{"compound": "InGaZnO4 in the amorphous phase", "system": "H atom (neighbours Zn at 1.62 Å (which has 2 O); nearest O at 2.93 and 2.94 Å; H at 1.80 Å) with the most spin in its sphere at an O vacancy holding two H (charge +1; as two H on metals; the missing O was bonded to 1 Ga and 2 Zn; nearest metals Zn at 1.7 Å, Zn at 2.6 Å, Ga at 3.5 Å, Zn at 3.5 Å and Zn at 3.5 Å)", "method": "LAK on r2SCAN geometries", "remark": "a learned potential made the glass; this form is never the stable one in HSE06", "s-like net spin within the atom's PAW radius [electrons]": 0.187}